Calculated properties

rev-vdW-DF2 gives the surface step MoO(OH)* + H* → MoO* + H2O* on the (321) face of molybdenum (remark: this method puts whole depositions too far uphill) a reaction energy at infinite separation of the adsorbed species of 1.25 eV.
r²SCAN on r²SCAN+rVV10 geometries gives the reaction Hf-O + HBr → Hf-Br + H-O of one molecule with one Hf-O bond in HfO2 in the amorphous state (minimum over the sampled bonds of this type) (remark: the same calculation in r2SCAN+rVV10 missed its lab check on reaction energies; a learned potential made the glass; the search is unsure in glasses with a metal) a reaction energy relative to the gas-phase molecule and the pristine glass (negative = exothermic) of 0.22 eV.
rev-vdW-DF2 predicts that the reaction cyclo[CH2CH2CH2CHCH]* → cyclo[CH2CH2CHCHCH]* + H* on Si-terminated TiSi(210) (axes b < c < a) (remark: not checked against measurements) has a reaction energy at infinite separation of the adsorbed species of 0.43 eV.
RPBE//rev-vdW-DF2 gives scission of SiClCH3* into SiCH3* and Cl* on the (011) face of PtSi terminated by Si (axes b < a < c) (remark: not checked against measurements) a reaction energy at infinite separation of the adsorbed species of -0.48 eV.
optB88-vdW//rev-vdW-DF2 gives the surface reaction IrO(CH2CHCH2)_ads → IrO_ads + CH2CHCH2_ads over Ir(111) (remark: this method puts whole depositions too far uphill) a reaction energy at infinite separation of the adsorbed species of -0.59 eV.
optB88-vdW//r²SCAN+rVV10 predicts that the reaction O-[C3H9Si]* + Ru(EtCp)2 → O-Ru(EtCp)* + [C3H9Si]EtCp (Ru(EtCp)2 = bis(ethylcyclopentadienyl)ruthenium) at a full inhibitor layer of (diethylamino)trimethylsilane (bound by SiMe3(NEt2) + H* → SiC3H9* + C4H11N; 2.8 per nm²), less one molecule per cell, on a-SiO2 with a surface OH coverage of 4.1 per nm² (surface cell area 1.45 nm²) (remark: not checked against measurements; one patch of a glass that a learned potential made; the slab has a lower form) has a ΔEr for forming the adsorbed products from the non-interacting reactants of 2.37 eV and a net reaction energy with reactants and products at infinite separation of 3.40 eV.
ωB97M-V//r²SCAN+rVV10 with a CCSD(T) cluster correction predicts that the reaction Cl* + H* → HCl(g) (recombinative desorption) at the two atoms of one dimer (Ge-Cl and Ge-H) on otherwise H-terminated Si(001)-(2×1) with a top layer of Ge (2.36 nm² supercell) (remark: not checked against measurements) has a ΔE_rxn (separated products) of 2.20 eV, an E_rxn, adsorbed final state, no desorption of 1.93 eV and a ΔE_des of the gaseous product of 0.26 eV.
RPBE//rev-vdW-DF2 predicts that CH3C(C)C(C)CHCHCC* → CH2C(C)C(C)CHCHCC* + H* on Ru(0001) (remark: not checked against measurements) has a reaction energy at infinite separation of the adsorbed species of 0.16 eV.
rev-vdW-DF2//r²SCAN+rVV10 gives the reaction Ru(EtCp)2 → C14H17Ru* + H* (by C-H scission; Ru(EtCp)2 = bis(ethylcyclopentadienyl)ruthenium) at a full inhibitor layer of 3-hexyne (bound by hexyne → C6H9* + ½ H2; 2.7 per nm²) on clean copper (111) surface (surface cell area 1.48 nm²) (remark: not checked against measurements; the inhibitors move aside, over an unknown barrier) a ΔEr for forming the adsorbed products from the non-interacting reactants of 0.64 eV.
HSE06-D3(BJ)//r²SCAN+rVV10 gives the reaction O-H* + HfCl4 → O-HfCl3* + HCl on hydroxyl-covered wurtzite ZnO(0001) (bridging OH coverage 5.6 nm⁻²) (surface cell area 1.08 nm²) (remark: not checked against measurements; other bonds change too; the polar slab has an unscreened field) a ΔEr for forming the adsorbed products from the non-interacting reactants of -3.23 eV, a net reaction energy with reactants and products at infinite separation of -2.45 eV and a gaseous product desorption energy of 0.78 eV.
optB88-vdW//rev-vdW-DF2 predicts that the reaction H2O* + Cl* → HCl* + OH* on Si-terminated Mo5Si3(110) (remark: not checked against measurements) has a reaction energy at infinite separation of the adsorbed species of 0.79 eV.
rev-vdW-DF2 on r²SCAN+rVV10 geometries gives the reaction Si-H + H2O → Si-OH + H2 of one molecule with one Si-H bond in Si46N32C26H28 model of a-SiCN:H at 21 at% H (H bound to 1 Si is displaced from Si with 1 H and 3 N ligands, at a single representative 1.46 Å bond) (remark: the same calculation in r2SCAN+rVV10 missed its lab check on reaction energies; the glass is a bond-switching model; this glass's gap and easiest reactions may be those of defects) an E(reacted glass) + E(gas-phase by-product) − E(pristine glass) − E(gas-phase reactant) of -0.73 eV.
r²SCAN+rVV10//rev-vdW-DF2 gives the CH3CNCH3_ads → CH3NCCH2_ads + H_ads step on the Ru/Si-terminated surface of CsCl-type RuSi(110) (remark: not checked against measurements) a reaction energy at infinite separation of the adsorbed species of 0.36 eV.
optB88-vdW//rev-vdW-DF2 predicts that the reaction Ni(tmeda)Cl2* + Si* → Ni(tmeda)Cl* + SiCl* on Ni/Si-terminated NiSi(111) (tmeda: tetramethylethylenediamine) (remark: this method puts whole depositions too far uphill) has a reaction energy at infinite separation of the adsorbed species of -1.58 eV.
r²SCAN+rVV10//rev-vdW-DF2 predicts that the surface dissociation step AlClF2* + * → AlF2* + Cl* on Al/Ir-terminated IrAl(110) (remark: this method puts whole depositions too far uphill) has a reaction energy at infinite separation of the adsorbed species of 0.06 eV.
HSE06-D3(BJ)//r²SCAN+rVV10 gives the etch step (*N)SiF3 + H(g) → *N• + SiHF3(g) (H• breaking the last Si-N back bond, from the Si side; once the site has reacted with 2 HF) on amorphous Si3N4 surface bearing 4.3 fluorine atoms and 4.3 NH groups per square nanometer (at a site with one Si that starts bonded to F at 1.57, F at 1.58, F at 1.58 and N at 1.67 Å, whose 1.67 Å bond breaks, 1.16 nm² cell) (remark: not checked against measurements; its edge-sharing tetrahedra may be unusually reactive; one patch of a glass that a learned potential made; one site of one small amorphous model; the surface is metastable, as it has a lower form) a reaction energy ΔEr (free reactants → free products) of 1.31 eV, a ΔE_rxn from isolated reactants to adsorbed products (before desorption) of 0.89 eV and an E_des of the gaseous product of 0.42 eV.
r²SCAN+rVV10 predicts that the reaction WOCl4 → WOCl* + Cl* + Cl* + Cl* (in which further bonds part too) on clean tungsten (110) surface (surface cell area 1.13 nm²) (remark: not checked against measurements; other bonds change too) has an adsorbed-product state energy with respect to the isolated reactants (with annealing of the surface) of -7.42 eV.
RPBE//rev-vdW-DF2 gives the reaction Al(CH3CH(CH2)CH3)(dmap)* → Al(CH3CH(CH2)CH3)* + dmap* on Al-terminated θ-CuAl2(001) (dmap: 1-dimethylamino-2-propoxide) (remark: this method puts whole depositions too far uphill) a reaction energy at infinite separation of the adsorbed species of 0.22 eV.
optB88-vdW//rev-vdW-DF2 gives the reaction CHCHCHCHCO* → CCHCHCHCO* + H* on Co(0001) (remark: not checked against measurements) a reaction energy at infinite separation of the adsorbed species of -0.11 eV.
r²SCAN+rVV10 gives the reaction O-H* + O-ZnEt* → (O)2Zn* + C2H6 (later ligand exchange; following O-H* + ZnEt2 → O-ZnEt* + C2H6; the grafted Zn is bonded to one O and one OH of the surface) on hydroxylated bixbyite In2O3(111), with 3.4 bridging OH per nm² (1.78 nm² cell) (remark: not checked against measurements) an energy change of reaction to the separated products at the most favorable site identified of 1.24 eV.
r²SCAN+rVV10//rev-vdW-DF2 gives SiH2Cl* -> SiH2* + Cl* on δ-Ni2Si(100) with Ni termination, in the b < a < c setting (remark: not checked against measurements) a reaction energy at infinite separation of the adsorbed species of 0.22 eV.
RPBE//rev-vdW-DF2 predicts that the reaction SiH3Br* → SiH3* + Br* on Si-terminated C54-TiSi2(111) precovered with 17.6 Si per nm² (1.36 nm² cell) (remark: not checked against measurements; the surface itself rearranges; the layer rearranges into a lower form than its reference; the layer has a lower arrangement that the search missed; the search may have missed a lower arrangement of the layer) has a reaction energy at infinite separation of the adsorbed species of -1.45 eV.
rev-vdW-DF2//r²SCAN+rVV10 gives the reaction MoO2(acac)2 → MoO2(acac)* + acac* (MoO2(acac)2 = bis(acetylacetonato)dioxomolybdenum) on a-TiO2 with a surface OH coverage of 4.1 per nm² (surface cell area 1.46 nm²) (remark: not checked against measurements; one patch of a glass that a learned potential made) a ΔEr for forming the adsorbed products from the non-interacting reactants of -1.64 eV.
rev-vdW-DF2//r²SCAN+rVV10 predicts that the reaction HfCp(OMe)3 → Hf(C5H5)(OMe)2* + OMe* (opening one of the surface's Si-Si bonds; HfCp(OMe)3 = (cyclopentadienyl)trimethoxohafnium) on Si(100)-(2×1), with one H on each dimer atom (1.18 nm² cell) (remark: not checked against measurements) has a ΔEr for forming the adsorbed products from the non-interacting reactants of 1.09 eV.